Simulation summary

| crystal | case | functional | remark | result |
|---|---|---|---|---|
| gaseous In(vinyl)2 | name: divinylindium | ωB97M-V//ωB97X-D3(BJ) | - | E(cation//cation) − E(cation//neutral) -1.13 eV; ΔE_relax (anion, neutral geometry → anion geometry) -0.49 eV |
| Mn-doped Rh(111) with 0.25 ML Mn substituted in the surface layer | - | DFT (PBEsol) | the added element's arrangement is assumed | d-band centroid of outermost-layer Mn measured from the Fermi level -0.49 eV; d-band centroid of outermost-layer Rh measured from the Fermi level -1.79 eV |